DFT results

r2SCAN with HSE06 band edges predicts that interstitial Cl in GaAl7N8 (Cm) (an ordered alloy) (remark: a lower state may be missing; the host's gap may be too narrow) has a (+/-) CTL above the VBM of 3.29 eV and a (+/-) CTL below the CBM of 1.93 eV.
r²SCAN predicts that an In atom (bonded to 6 O; 2.60 Å from the defect) at interstitial H (charge +1; as a hydroxyl; nearest metals Zn at 2.5 Å, Zn at 2.6 Å, In at 2.6 Å, In at 2.6 Å and In at 2.8 Å) in amorphous InGaZnO_x (In/Ga/Zn molar ratio 5/1/6) (remark: such values missed their lab check, which had only other elements; a learned potential made the glass; the sign means little, as η is near 1) has a quadrupole coupling constant C_Q of ¹¹⁵In of 152 MHz and a quadrupolar asymmetry parameter η_Q of 0.93.
CCSD(T)//ωB97X-D3(BJ) predicts that the gas-phase dissociative ionization e⁻ + SiI(NMe2) → SiI + NMe2⁺ + 2 e⁻ (remark: not checked against measurements; a ground state's spin is unsure; the ion is taken intact, though it has a lower isomer) has a reaction threshold energy from thermochemistry at 0 K of 12.88 eV.
HSE06 predicts that an interstitial N2 molecule in amorphous In-Ga-Zn oxide (In:Ga:Zn = 3:2:1) (at a site beside a void where it rests at charge 0 as an N2 molecule, with N bonded to no metal, and N bonded to In at 2.63 Å, Fermi level at the conduction band minimum, against N2 gas) (remark: a learned potential made the glass; not checked against measurements; without dispersion; one site in one model) has a formation energy in charge state 0 of 1.28 eV.
RPBE predicts that tetragonal dihafnium silicide (Hf2Si) (I4/mcm) (remark: not checked against measurements) has a Schottky disorder energy per formula unit, well-separated vacancies of 9.70 eV, an antisite pair formation energy (non-interacting defects) of 6.06 eV, a hafnium vacancy-interstitial pair formation energy, defects far apart of 10.90 eV and a silicon vacancy-interstitial pair formation energy, defects far apart of 6.81 eV.
r²SCAN gives an O atom (neighbours Ga at 1.80 Å (which has 4 O), Zn at 1.92 Å (4 O), Zn at 1.93 Å (5 O)) in amorphous Ga-Zn-O with Ga:Zn = 2:1 (defect-free, melt-quenched sample 2) (remark: not checked against measurements; a learned potential made the glass) an initial-state ΔBE(O 1s) vs. the O mean in the defect-free film of -0.63 eV.
PBEsol gives polar orthorhombic HfO2 (space group Pca2_1) with 3.12% of the cations replaced by Y and 3.12% by Nb (unstressed, one Hf30YNbO64 special quasi-random structure, single-domain, long axis labelled 1, positive 3 along the polarization relative to the fluorite parent phase) (remark: not checked against measurements) a piezoelectric tensor component e33 of -1.35 C m⁻², a piezoelectric tensor component e31 of -1.64 C m⁻², a piezoelectric tensor component e32 of -1.44 C m⁻², a piezoelectric tensor component e15 of -0.24 C m⁻² and a piezoelectric tensor component e24 of 0.71 C m⁻².
PBE0-D3(BJ)//ωB97X-D3(BJ) gives the gas-phase dissociative ionization e⁻ + MoCpCl(CO)3 → MoCpCl(CO)2 + CO⁺ + 2 e⁻ (remark: not checked against measurements; a ground state's spin is unsure) a reaction threshold energy from thermochemistry at 0 K of 15.36 eV.
r2SCAN-D4/SMD//B3LYP-D4 predicts that the aqueous Si(OSiH3)2(OH)-OSiH3 + H2O2 reaction (Si–O cleaved, etchant O–O bond preserved, SiO2 cluster model) (3 added explicit waters, c(etchant) = 1 mol/L, along the associative path) (remark: this method missed its lab check; the change with temperature is unreliable) has a log10 of the Eyring rate constant per bond (s⁻¹) at 80 °C and 1 M etchant of -0.8.
HSE06 predicts that interstitial H atom in the vicinity of the a-HfO2/a-SiO2 interface (on the a-SiO2 side, 0.4 Å from interface 2, bonds: 1 O at charge +1, 1 Si at charge -1) (remark: one site in one model) has an integrated spin density in charge state +1 of 0.00 Bohr magnetons, a shortest bond distance from the H atom, to a neighbouring O, charge state +1 of 1.007 Å and an atomic charge of H in the intrinsic atomic orbital basis, charge state +1 of 0.39 e.
TASK on r2SCAN+rVV10 geometries predicts that Nb-doped 2H-MoTe2 (P63/mmc) with 3.12% of Mo sites substituted (4.1×10²⁰ cm⁻³) (layered bulk, neutral dopants in a periodic supercell, undoped r2SCAN+rVV10 lattice parameters, without SOC) (remark: the same calculation in HSE06 missed its lab check; the sampled k-points may miss some valleys) has an absorption-edge upshift ΔE (undoped host + jellium, same hole concentration p) of 0.087 eV, a conductivity effective mass of the undoped host with an equal hole concentration in jellium of 1.11 m₀ and an unscreened free-carrier plasma energy of the dopant-free host under p-type jellium doping to the same carrier concentration of 0.711 eV.
r2SCAN ΔSCF gives an O atom (neighbours Ga at 1.79 Å (which has 4 O), Zn at 1.92 Å (3 O), Zn at 1.93 Å (4 O); 2.71 Å from the defect) at an O vacancy (charge 0; the missing O was bonded to 1 Ga and 2 Zn; nearest metals Ga at 1.6 Å, Zn at 1.6 Å, Zn at 1.7 Å, Zn at 3.2 Å and Ga at 3.3 Å) in amorphous Ga-Zn oxide (Ga:Zn = 1:5) (remark: not checked against measurements; a learned potential made the glass) an O 1s chemical shift in binding energy, referenced to the average of all O sites in the defect-free film of 0.17 eV.